formula & symmetry & system & functional & remark & result \\
\hline
NbWS$_{4}$ & P-6m2, no. 187 & Cl$_\text{S}$ defect (next to 3 W), 25% Cl-doped, under +3% (0001) epitaxial strain & PBE+D3(BJ) & - & density of electronic states g(E) within roughly 0.4 eV on either side of the Fermi level 0.727 states/eV per atom \\
Cr3Si-type Mo$_{3}$Si & - & W$_\text{Mo}$ defect, 8.33% W-doped & DFT-PBEsol & - & density of electronic states g(E) within roughly 0.4 eV on either side of the Fermi level 0.459 states/eV per atom \\
Ti$_{2}$WMoSi$_{4}$ & Pmm2, no. 25 & Pb$_\text{Ti}$ defect (next to 6 Si, 2 Ti and 4 W), 1/8 substitution & DFT-PBEsol & - & density of electronic states g(E) within roughly 0.4 eV on either side of the Fermi level 0.512 states/eV per atom \\
Sn$_{2}$SiGe$_{3}$ & P3m1, no. 156 & neutral V$_\text{Ge}$ defect (next to 1 Ge and 3 Si), periodic cell with 24 atoms & DFT (LDA) & - & density of electronic states g(E) within roughly 0.4 eV on either side of the Fermi level 0.262 states/eV per atom \\
PdCoNi & P3m1, no. 156 & - & DFT-PBEsol & doubtful & density of electronic states g(E) within roughly 0.4 eV on either side of the Fermi level 1.164 states/eV per atom \\
HfTa$_{2}$C$_{3}$ & Immm, no. 71 & neutral V$_\text{Hf}$ defect, periodic cell with 30 atoms & DFT-r2SCAN & - & density of electronic states g(E) within roughly 0.4 eV on either side of the Fermi level 0.224 states/eV per atom \\
Th$_{2}$SiGe & Pmc2$_{1}$, no. 26 & neutral Ge$_\text{i}$ defect, periodic cell with 32 atoms & DFT-PBEsol & - & density of electronic states g(E) within roughly 0.4 eV on either side of the Fermi level 0.707 states/eV per atom \\
V$_{5}$B$_{2}$Pb & I4/mcm, no. 140 & - & DFT-PBEsol & - & density of electronic states g(E) within roughly 0.4 eV on either side of the Fermi level 0.642 states/eV per atom \\
Cu3Au-type VPt$_{3}$ & - & neutral H$_\text{i}$ defect, periodic cell with 32 atoms & DFT-r2SCAN & - & density of electronic states g(E) within roughly 0.4 eV on either side of the Fermi level 0.835 states/eV per atom; DOS spin polarization near E$_{F}$ 59.57 %; cell spin magnetic moment 11.53 μ_B; maximum spin magnetic moment on a single atom 1.777 μ_B \\
ζ′-Au$_{5}$Sn & - & neutral V$_\text{Au}$ defect (next to 10 Au and 2 Sn), periodic cell with 24 atoms & DFT-PBEsol & doubtful: the k-mesh, or the interpolation on it, may be too coarse & density of electronic states g(E) within roughly 0.4 eV on either side of the Fermi level 0.310 states/eV per atom \\
Hf$_{2}$Ti$_{4}$C$_{3}$N$_{3}$ & C2, no. 5 & - & DFT-r2SCAN & - & density of electronic states g(E) within roughly 0.4 eV on either side of the Fermi level 0.294 states/eV per atom \\
Ti$_{4}$InC$_{2}$Sb & P-6m2, no. 187 & neutral V$_\text{Ti}$ defect (site 2 of 2), periodic cell with 32 atoms & optB88-vdW & - & density of electronic states g(E) within roughly 0.4 eV on either side of the Fermi level 0.566 states/eV per atom \\